First-principles data

formula	system	method	remark	ionization potential [eV]
SnGeBi4Te8	2D sheet, biaxially strained in plane by +1.2%	GGA-PBEsol	-	5.0
In8Te2Se5S	2D sheet, uniaxially strained in-plane by +3%, normal to a shortest lattice vector	PBE+D3(BJ)	-	5.7
W2MoS5Se	2D sheet	GGA-PBE	doubtful	5.5
lead(II) chloride	2D sheet	GGA-PBE	-	7.3
GeSb2SeTe3	2D sheet	LDA	doubtful	5.7
ordered Hf0.75Ti0.25Se2	2D sheet, ΔL/L0 = +1% along the in-plane direction orthogonal to a shortest lattice vector, other dimensions clamped	GGA-PBEsol	-	5.5
AlIn4GaTe3Se3	2D sheet, biaxially strained in plane by +1.5%	r²SCAN	doubtful	5.6
ordered SnS0.5Se0.5	2D sheet	r²SCAN	-	4.6
germanium monosulfide	2D sheet	HSE06@PBE	-	5.6
thallous oxide	2D sheet	r²SCAN	-	5.0
antimony(III) telluride	2D sheet, biaxially strained in plane by +1%	PBE+D3(BJ)	-	5.0
Sn3MgO4	sheet, +0.75% biaxial strain in its plane	PBE+D3(BJ)	doubtful	4.7